DFT results

Calculations on Br₆Ge₂Sr (R3) with vdW-DF-cx yield an average volume per atom of 32.7 Å³ per atom.
Calculations on Ni₂Si (Cmc2₁) with r²SCAN yield a formation energy of -0.49 eV atom⁻¹. As measured, Ni2Si (δ, orthorhombic, Pnma) has a formation enthalpy of -33.6 kcal/mol.
With GGA-PBE, we obtain for CrPSSe₂ (Fdd2) a crystal density of 4.01 g/cc, an energy relative to competing phases of 33 meV per atom and an E_coh of 3.53 eV atom⁻¹.
Calculations on F₆HgPdTl₂ (Fm-3m) (transition: Néel) with r2SCAN fit to orders, mean field yield a T_N^MF (total-energy mapping) of 161 K.
With r2SCAN+U, we obtain for Fe₂LiMnO₄ (P-1) a maximum local magnetic moment of 4.17 μ_B, a saturation magnetisation μ_0M_s of 0.58 T and a lowest energy among non-FM spin configurations, referenced to FM of -50 meV per magnetic atom.
Calculations on KLaMn₂O₆ (P4/mmm) with r²SCAN yield an average volume per atom of 11.0 Å³ per atom.
With r2SCAN+rVV10, we obtain for KPt₂Se₃ (R-3m) a crystal density of 7.41 g/cc, an energy relative to competing phases of -35 meV per atom and an E_coh of 4.26 eV atom⁻¹.
Calculations on F₃La₄N₃ (Pmma) with r²SCAN yield a formation energy of -2.64 eV atom⁻¹.
With r2SCAN+U, we obtain for Co₃O₆Sb (R3) a maximum local magnetic moment of 2.58 μ_B, a saturation magnetisation μ_0M_s of 0.00 T and a lowest energy among non-FM spin configurations, referenced to FM of -7 meV per magnetic atom.
With r2SCAN+rVV10, we obtain for Cl₂Cu₃F₆K₂ (R-3m) a crystal density of 3.24 g/cc, an energy relative to competing phases of 102 meV per atom and an E_coh of 3.66 eV atom⁻¹.
Calculations on BrNO₃ (P2₁) with HSE06 yield a calculated minimum vertical gap between the valence and conduction bands of 4.17 eV.
Calculations on H₅Ti₂ (P4/mmm) with r²SCAN yield a crystal density of 3.84 g/cc, an energy relative to competing phases of 100 meV per atom, an E_coh of 3.37 eV atom⁻¹ and a DOS at the Fermi level of 0.37 per eV per atom.